According to DFT-PBE, BaInIO6 (P312) has a computed band gap E_g of 2.15 eV.

At the DFT-r2SCAN level, VO2 (Imma) shows a formation enthalpy of -2.60 eV atom⁻¹. In the lab, V2O4 (α, P21/c) shows a formation enthalpy of -341.1 kcal/mol (298 K).

According to DFT-r2SCAN, CaAgF4 (I4/mcm) has a theoretical density of 4.53 g/cm3, a decomposition energy (negative if stable) of -12 meV/atom and a cohesive energy E_c of 4.21 eV atom⁻¹.

At the DFT-PBE level, Sc3Be3Si2B (P-62m) shows a K_0 of 110 GPa.